DD-RSH-CAM gives Er replacing Y (Er(Y)) in cubic Y₂O₃ (No. 206) (substitutional on Wyckoff letter d (multiplicity 24), surrounded by 6 oxygen atoms averaging 2.28 Å away) (remark: this charge state isn't settled) a distance from the Er atom to its nearest neighbour, O (charge +2) of 2.21 Å, a displacement of the Er atom from the lattice site (charge +2) of 0.21 Å, a distance from the Er atom to its nearest neighbour, O (charge 0) of 2.27 Å, a displacement of the Er atom from the lattice site (charge 0) of 0.00 Å, a distance from the Er atom to its nearest neighbour, O (charge -1) of 2.25 Å and a displacement of the Er atom from the lattice site (charge -1) of 0.13 Å.
HSE06 hybrid DFT predicts that Er replacing Hf (Er(Hf)) in monoclinic HfO₂ (No. 14) has a distance from the Er atom to its nearest neighbour, O (charge +1) of 2.16 Å, a displacement of the Er atom from the lattice site (charge +1) of 0.18 Å, a distance from the Er atom to its nearest neighbour, O (charge -1) of 2.16 Å and a displacement of the Er atom from the lattice site (charge -1) of 0.03 Å.